Simulation summary

We ran HSE06@PBE on zinc oxide in No. 186 and found that its computed smallest direct gap is 2.388 eV. When ZnO (adamantine, P63mc) is measured, the band gap is 3.3 eV (300 K).

When a two-dimensional crystal of carbon (uniaxially strained in-plane by +1.2%, normal to a shortest lattice vector) is calculated with PET-OMAD-S (machine-learned potential), the energy relative to the unstrained cell is 3.866 meV/atom and the uniaxial stress, positive in tension is 3.918 N/m.

We ran PBE+D3 on LuNaSSe in No. 109 (+0.5% strain applied along the [110] axis) and found that its mean electron mass is 0.36 electron masses.

When SnGeO4 in No. 65 is calculated with DFT (PBE), the bulk modulus is 171 GPa.